Simulation summary

Formula & Space group & Case & Method & Remark & Result & experimental value \\
\hline
PbSiGe₂ & P4̄m2 & -1.2% [100] uniaxial strain & DFT-PBEsol & - & volume per atom 25.7 Å3/atom & - \\
Al₃PAsSb & P3m1 & under 4 GPa pressure & PET-MAD-S 1.6 (machine-learned potential) & - & volume per atom 22.8 Å3/atom & - \\
ordered GaSe₀.₆₂₅S₀.₃₇₅ & P3m1 & under biaxial strain of +1% in the (0001) plane & SevenNet-0+D3(BJ) (machine-learned potential) & - & volume per atom 24.0 Å3/atom & - \\
Sc3BiO6 & R32 & R3 order with 38% unlike pairs & MACE-MPA-0 (machine-learned potential) & - & volume per atom 13.1 Å3/atom & - \\
ordered InSbSe₁.₅Te₁.₅ & Cm & - & r2SCAN+rVV10 & doubtful: it includes the strain energy of another functional's geometry & formation energy per atom -0.32 eV/atom & - \\
Zn2SeTe & P3m1 & +0.75% biaxial strain in the (11-20) plane & HSE06@PBE & - & computed direct gap Eg,dir 1.135 eV & unstrained ZnSe0.5Te0.5 (alloy, F-43m): band gap 2.3 eV \\
ordered W₀.₅Mo₀.₅S₁.₅Se₀.₅ & P3m1 & under biaxial strain of +2% in the (0001) plane & GFN1-xTB (tight binding) & - & conduction-band effective mass 0.80 m₀ & - \\
In₂CuCo & P4/mmm & - & LAK & not the ground state & magnetic moment 0.26 μB per atom & - \\